Simulation summary

We ran HSE06 hybrid DFT on Ru3CoAgAl4 (Fmm2) (+3.6% biaxial strain in the (001) plane) and found that its total magnetic moment per atom is 0.32 μB/atom.